Computed values

- amorphous phase of WO₃, reaction W-O + H2S → W-SH + H-O of one molecule with one W-O bond, at one 1.7 Å bond picked for a low transition state, with the attacked W bonded to 4 O, and the leaving O to 1 W: transition-state theory on r2SCAN+rVV10 (remark: not checked against measurements; a learned potential made the glass; other bonds change too; its cells are open ones, with large voids; includes the molecule's move from another atom, where it may react more easily; the attacked bond doesn't fully break; no tunnelling or back reaction) log10 of the prefactor in s⁻¹ (including the zero-point term, 25 °C) 13.9, log10 of the prefactor in s⁻¹ (including the zero-point term, 400 °C) 13.0, log10 of the prefactor in s⁻¹ (including the zero-point term, 900 °C) 12.8
- amorphous phase of GeSe₂, reaction Ge-Se + HF → Ge-F + H-Se of one molecule with one Ge-Se bond, site selected for a low-lying product state, Ge–Se distance 2.4 Å, first shell of 4 Se for the attacked Ge and 2 Ge for the leaving Se, Ge–Se–Ge = 79°: transition-state theory on r2SCAN+rVV10 (remark: not checked against measurements; a learned potential made the glass; the highest of 2 saddles; no tunnelling or back reaction) log10 of the prefactor in s⁻¹ (including the zero-point term, 900 °C) 12.4